Q: What does ωB97M-V//r2SCAN+rVV10 give for the reaction O-H* + SiMe2(NMe2)2 → O-SiMe(NMe2)2* + CH4 (first ligand exchange) on hydroxylated (101) surface of α-cristobalite SiO2, 4.9 OH nm⁻², all single silanols (1.63 nm² cell) (remark: r2SCAN+rVV10 missed its lab check on barriers)?
A: The E_a from the adsorbed state is 2.04 eV, the saddle-point energy relative to the separated reactants is 1.09 eV, the reverse activation energy from the adsorbed products is 3.26 eV and the overall kinetic barrier for reaction and desorption (largest cumulative climb between any state and a later one) is 2.04 eV.

Task: estimate the rev-vdW-DF2//r2SCAN+rVV10 result for the reaction SiCl3CH3(g) → SiCl2CH3* + Cl* (dissociative adsorption) at two neighbouring atoms of a step's edge (bare Si and bare Si) on otherwise H-covered 4H-SiC(000-1) with bilayer steps (2.62 nm² cell) (remark: r2SCAN+rVV10 missed its lab check on barriers; a barrierless path may exist; a higher saddle may lie on the way; a spin crossing wasn't calculated; a structure isn't fully relaxed; its electronic state is in doubt).
Answer: E_a from the adsorbed state 0.21 eV, saddle-point energy relative to the separated reactants -0.22 eV and overall energy barrier (largest rise from any state to a later one) 0.21 eV

Q: What does HSE06-D3(BJ)//r2SCAN+rVV10 give for the reaction AsH3(g) → AsH2* + H* (dissociative adsorption; AsH2 goes to the Ga atom and H to the As atom) at two bonded surface atoms (bare Ga and bare As) on clean GaAs(110) surface (1.35 nm² cell) (remark: r2SCAN+rVV10 missed its lab check on barriers)?
A: The E_a from the adsorbed state is 1.25 eV, the saddle-point energy relative to the separated reactants is 0.41 eV and the barrier for the reverse reaction is 1.32 eV.

Q: What does HSE06-D3(BJ)//r2SCAN+rVV10 give for the etch step (*Si)2(*SiH)SiF + HF(g) → (*Si)2SiF2 + *SiH2 (HF breaking the Si-Si dimer bond; biaxially strained by +2%) on (2×1) Si(100) with one hydrogen atom chemisorbed on each atom of the surface dimers (1.23 nm² cell) (remark: r2SCAN+rVV10 missed its lab check on barriers)?
A: The E_a (from the adsorbed state) is 1.54 eV, the relative TS energy (separated reactants = 0) is 1.20 eV and the reverse activation barrier is 2.64 eV.

Q: What does r2SCAN on r2SCAN+rVV10 geometries give for the reaction Ti-O + NH3 → Ti-NH2 + H-O of one molecule with one Ti-O bond in TiO2 (amorphous) (at the bond with the lowest transition state found) (remark: barely checked against measurements; a learned potential made the glass; probably about 0.2 eV too low, to judge by coupled cluster on molecules; the search is unsure in glasses with a metal; the attacked bond doesn't fully break)?
A: The energy barrier relative to the most stable pre-reaction complex at the bond is 1.07 eV.

Task: estimate the rev-vdW-DF2//r2SCAN+rVV10 result for the etch step *RuOF2 + *F → RuOF3(g) (the Ru is an adatom, and takes F from the terrace) on Ru(0001) with a terrace F coverage of 4.0 nm⁻² (1.01 nm² cell) (remark: not checked against measurements; other bonds change too).
Answer: activation energy 0.44 eV and reverse activation energy from the adsorbed products 0.37 eV

Q: What does HSE06-D3(BJ)//r2SCAN+rVV10 give for the reaction N-H* + Mo(NtBu)2(NMe2)2 → N-Mo(NtBu)2(NMe2)* + HNMe2 (Mo(NtBu)2(NMe2)2 = bis(tert-butylimido)bis(dimethylamido)molybdenum) on AlN(0001) with every outermost Al atom capped, 75% by NH2 and 25% by NH3 (1.00 nm² cell) (remark: r2SCAN+rVV10 missed its lab check on barriers; a lower path may exist; crowded by its periodic images; the polar slab has an unscreened field)?
A: The activation barrier relative to the adsorbed state is 1.30 eV.

Q: What does optB88-vdW//r2SCAN+rVV10 give for the reaction AcOH → OAc* + H* (by O-H scission, with the H going to the surface's N; AcOH = acetic acid) on clean (100)-oriented TiN surface (1.16 nm² cell) (remark: r2SCAN+rVV10 missed its lab check on barriers; its electronic state is in doubt; the saddle may be that of another motion)?
A: The activation barrier relative to the adsorbed state is 0.04 eV, the E_TS − E(separated reactants) is -1.08 eV and the largest step barrier relative to a minimum on the path is 0.51 eV.

Q: What does r2SCAN+rVV10 give for the reaction SiMe3(NHSiMe3) → hmds* + H* (by N-H scission; SiMe3(NHSiMe3) = hexamethyldisilazane) on clean Cu(111) (0.88 nm² cell) (remark: this method missed its lab check on barriers; crowded by its periodic images)?
A: The activation barrier relative to the adsorbed state is 1.72 eV and the E_TS − E(separated reactants) is 0.90 eV.

Task: estimate the r2SCAN+rVV10 result for the reaction N-H* + Ru(tmm)(CO)3 → N-Ru(CO)3(tmm·H)* (Ru(tmm)(CO)3 = tricarbonyl(trimethylenemethane)ruthenium) on amorphous Si3N4 with 4.3 F and 4.3 NH per nm² (1.16 nm² cell) (remark: this method missed its lab check on barriers; its edge-sharing tetrahedra may be unusually reactive; one patch of a glass that a learned potential made; the saddle may be that of another motion; the slab has a lower form).
Answer: activation barrier relative to the adsorbed state 1.45 eV and E_TS − E(separated reactants) 0.77 eV

Q: What does rev-vdW-DF2//r2SCAN+rVV10 give for the reaction HfCl4 → HfCl3* + Cl* (dissociative adsorption) on bare Ge(100)-p(2×2), buckled-dimer reconstruction (1.28 nm² cell) (remark: r2SCAN+rVV10 missed its lab check on barriers)?
A: The E_a from the adsorbed state is 0.20 eV, the saddle-point energy relative to the separated reactants is -0.64 eV and the barrier for the reverse reaction is 0.02 eV.

Task: estimate the r2SCAN+rVV10 result for the reaction P=O + H2O → P(OH)-OH of one molecule with one P=O bond in borophosphosilicate glass (Si28B6P4O75, B:P:Si = 3:2:14) (mean over 3 typical bonds) (remark: barely checked against measurements; the glass is a bond-switching model; probably about 0.2 eV too low, to judge by coupled cluster on molecules; at some sites it includes the molecule's move from another atom, where it may react more easily).
Answer: energy barrier relative to the most stable pre-reaction complex at the bond 1.57 eV